ZnTe (zinc telluride) (#216), Na_i at the 30° Zn-core Shockley partial, Burgers vector 1/6⟨112⟩, line along ⟨110⟩, glide plane (111), core structure: glide set, unreconstructed, one defect per 17.3 Å of line; HSE06 on r²SCAN geometries (remark: not checked against measurements); lowest-formation-energy charge state in the dislocation core, EF at midgap -1 e; equilibrium charge state q in the bulk for EF = E_VBM + Eg/2 1 e
interstitial H near the interface of HfO2 on Ge(001), 2.3 Å into the Ge from interface 2, the lower (001) face of Ge against HfO2, bonded to 2 Ge at charge +1, bonded to 1 Ge at charge -1; TASK (remark: one site in one model; shallow levels aren't counted; its depth differs with its charge); charge state stable for all Fermi levels in the Ge band gap -1 e
amorphous Ga-Zn oxide (Ga:Zn = 2:1), O atom (bonded to 1 Ga and 2 Zn; 3.73 Å from the defect) at an O vacancy (charge 0; the missing O was bonded to 2 Ga and 1 Zn; nearest metals Ga at 1.6 Å, Zn at 1.8 Å, Ga at 2.3 Å, Ga at 2.5 Å and Zn at 3.4 Å); r²SCAN (remark: such values missed their lab check; a learned potential made the glass); ¹⁷O NMR quadrupolar coupling parameter C_Q 4.09 MHz; η (EFG) 0.52
monoclinic gallium oxide, Fe-on-Ga substitution adjacent to a Mg-on-Ga substitution, charge 0, spin 2, on the Ga site with 6 O at a mean 2.00 Å and the Ga site with 6 O at a mean 2.00 Å, about C1 symmetry, nucleus: Ga with 4 O at 1.82 to 1.88 Å, 3.33 Å from the atom with the most spin; HSE; ⁶⁹Ga nuclear quadrupole coupling eQV_zz/h 18.4 MHz; quadrupole asymmetry parameter 0.55; net spin within the atom's Voronoi cell 0.006 electrons; site-projected net spin of s character (PAW sphere) 0.002 electrons; p-projected spin magnetization within the atom's PAW sphere 0.004 electrons; integrated d spin density inside the atomic PAW sphere 0.001 electrons
monoclinic hafnium oxide, C-on-O substitution adjacent to a La-on-Hf substitution, charge 0, spin 1/2, on the O site with 4 Hf at a mean 2.20 Å, about C1 symmetry, nucleus: C with 1 O at 1.40 Å, 3 Hf at 2.13 to 2.49 Å and 1 La at 2.56 Å, part of the defect and with the most spin; HSE; principal ¹³C hyperfine coupling constant of smallest magnitude -14.6 MHz; intermediate-magnitude principal value of the ¹³C hyperfine tensor -18.9 MHz; largest-magnitude principal value of the ¹³C hyperfine tensor 150 MHz; core-polarization contribution to the ¹³C isotropic hyperfine coupling constant -62.8 MHz
NiAl (nickel monoaluminide) (#221), Ir diffusion via vacancies, starting from Ir on Al's site and a vacancy of Al, whose lowest pair has Ir moved to Ni's site; PBEsol on r²SCAN geometries (remark: not checked against measurements; a lower, disordered structure isn't counted); Eb(solute–vacancy), with Eb > 0 for attraction 0.35 eV
Ti₂CN (#141), Ga-on-C substitution, an ordered alloy; RPBE on r²SCAN geometries (remark: not checked against measurements); dissolution energy of Ga with bulk Ga and diamond as reference states 4.89 eV
HfO₂ on Al₂O₃ (both amorphous), O atom (bonded to 3 Al at 1.74 to 2.01 Å; 4.7 Å from the defect's centre; 2.5 Å into the amorphous Al2O3 from the interface) at an O vacancy (charge 0; 0.1 Å into the amorphous Al2O3 from the interface) in a stack; HSE06 ΔSCF (remark: atoms' shifts narrowly missed their lab check; one small model of the interface; a lower structure may be missing); O 1s core-level shift relative to the same atom in the defect-free structure -0.01 eV
C-type yttrium oxide, Al-on-Y substitution, charge -1, spin 1/2, on the Y site with 6 O at a mean 2.28 Å, about C1 symmetry, nucleus: Y with 6 O at 2.22 to 2.47 Å, with the most spin; DD-PBE0 on HSE06 geometries; net spin within the atom's Voronoi cell 0.204 electrons
amorphous In-Ga-Zn oxide (In:Ga:Zn = 2:3:1), Ga atom (bonded to 4 O; 3.59 Å from the defect) at interstitial H (charge +1; as a hydroxyl; nearest metals Ga at 2.6 Å, In at 2.7 Å, In at 2.7 Å, Zn at 3.2 Å and Ga at 3.2 Å); LAK on r²SCAN geometries (remark: such values missed their lab check; a learned potential made the glass; includes a lasting rearrangement of the glass); ⁷¹Ga quadrupole coupling constant (C_Q) 11.3 MHz
elementary step Mo(C₆H₆)(CO)₃* → Mo(C₆H₆)(CO)₂* + CO* over Mo(110) in the presence of 1.7 preadsorbed C₆H₆ species per nm², 1.75 nm² cell; harmonic transition-state theory on RPBE//rev-vdW-DF2 (remark: the barrier may be too high, as the path starts above the reactants' lowest state; may be too fast, as any rise to the separated fragments isn't counted); log10 of the forward rate constant in s⁻¹ at 200 °C 4.7; log10 of the forward rate constant in s⁻¹ at 300 °C 6.1; log10 of the forward rate constant in s⁻¹ at 400 °C 7.1; log10 of the reactive sticking coefficient at 300 °C, neglecting site blocking by the layer 0.0
perovskite-type BaTiO₃ in which neodymium replaces 3 of the barium atoms and aluminum replaces 3 of the titanium atoms in 8 formula units, one quasi-random cell, stress-free, space group P1, pseudocubic axes a ≤ b ≤ c; GGA-PBEsol (remark: not checked against measurements; includes local shifts around the defects); avg. Ti polar shift ∥ a 0.025 Å; mean Ti polar displacement along the b axis 0.006 Å; c component of the average Ti polar displacement 0.044 Å
reaction Rh(acac)(cod)* + O* → Rh(cyclo[CH2CH2CHCHCH2CHCHCH])(acac)* + OH* on Rh(111) precovered with 7.6 O per nm², 1.57 nm² cell, acac: acetylacetonate, cod: 1,5-cyclooctadiene; RPBE//rev-vdW-DF2 (remark: the layer rearranges into a higher form than its reference, and a lower one may exist; the layer has a lower arrangement that the search missed; the search may have missed a lower arrangement of the layer); activation energy Ea (reference: reactants adsorbed separately) 2.11 eV
monoclinic (P21/c) Hf₀.₅Zr₀.₅O₂ with Al on 3.12% and Gd on 3.12% of cation sites and compensating vacancies on 1.56% of O sites, stress-free, one quasi-random Hf15Zr15AlGdO63 cell; HSE (remark: not checked against measurements); orientationally averaged ε∞ 4.33
amorphous In-Ga-Zn oxide (In:Ga:Zn = 2:1:3), O atom (bonded to 1 In, 1 Ga and 2 Zn at 1.84 to 2.22 Å), defect-free, quenched sample 6; r²SCAN with semicore states (remark: such values missed their lab check; a learned potential made the glass); ¹⁷O NMR quadrupolar coupling parameter C_Q -2.44 MHz
amorphous 3:1:1 indium-gallium-zinc oxide, O atom (bonded to 3 In and 1 Ga at 2.02 to 2.58 Å), defect-free, quenched sample 8; r²SCAN with semicore states (remark: such values missed their lab check; a learned potential made the glass); ¹⁷O NMR quadrupolar coupling parameter C_Q 4.02 MHz
Al7BN8 (Cm), Au on B's site, an ordered alloy; G₀W₀@r²SCAN + r²SCAN relaxation energies (remark: spin-orbit coupling matters here, and is left out; less sure for a partly filled d or f shell; the host's gap may be too narrow; not converged with the cell's size; not checked against measurements); ε(−2/−1) − Ev 2.65 eV
Ni₄₅Al₃₀N₂₅ with an amorphous structure, melt-quenched, begun with parallel moments; GGA-PBEsol (remark: its elements have begun to separate, so it may depend on the cell's size; a learned potential made the glass); DOS at the Fermi level 0.52 states/(eV atom)
amorphous SiO2 with 4.1 F per nm², surface Si atom (bonded to 4 O, and to N of the adsorbate; 1.2 Å below the adsorbate-free surface's top heavy atom) beside intact adsorbed Hf(NEt2)4, coverage 0.69 per nm²; PBEsol ΔSCF on r²SCAN+rVV10 geometries (remark: its lab check passed, but had no case like this; one small patch, and a learned potential made the glass; the surface is metastable, as it has a lower form); Si 2p3/2 BE (vs. E_vac of the adsorbate-free surface, one-point calibration to experiment) 108.76 eV; Si 2p3/2 binding energy shift relative to the substrate peak -0.49 eV
bare W(110), Cl atom (in Cl3Ti; bonded to Ti, and to W of the surface; one of 2 alike) of the adsorbed product of the step TiCl4 → TiCl3* + Cl*, coverage 0.88 per nm²; RPBE ΔSCF on r²SCAN+rVV10 geometries (remark: not checked against measurements; the product may have lower forms); BE(Cl 2p3/2) + Φ(adsorbate-free surface) − BE(Cl 2p3/2, Cl bonded to Ti in TiCl₄ gas) -2.25 eV
a-InZnO (In:Zn = 5:1), O atom (bonded to 4 In at 2.16 to 2.29 Å), defect-free, quenched sample 4; LAK on r²SCAN geometries (remark: such values missed their lab check; a learned potential made the glass); ¹⁷O NMR quadrupolar coupling parameter C_Q 2.23 MHz
zinc-blende GaAs (F-43m), Cd on Ga's site, charge -1; r²SCAN (remark: such values missed their lab check, which had only other elements; one k-point can split like atoms by about 0.3 eV); ΔEB(Ga 2p) relative to the perfect crystal (initial state, mean of 11 atoms 4.0 Å from the defect centre) -0.30 eV
amorphous TeO₂ network, reaction Te-O + NH3 → Te-NH2 + H-O of one molecule with one Te-O bond, at one 1.84 Å bond picked for a low transition state, with the attacked Te bonded to 4 O, and the leaving O to 1 Te; r²SCAN+rVV10 (remark: this method missed its lab check on reaction energies; a learned potential made the glass; the attacked bond doesn't fully break); net reaction energy E_rxn (reference: molecule in vacuum and empty glass matrix, negative values favorable) 0.41 eV
Zn(CH₂)(CH₃) + NH₃ abstraction channel of the gas-phase Zn(CH₃)₂ + NH₂ reaction; PW6B95-D3(BJ)//ωB97X-D3(BJ); molar reaction enthalpy ΔrH at T = 298 K -25.6 kJ mol⁻¹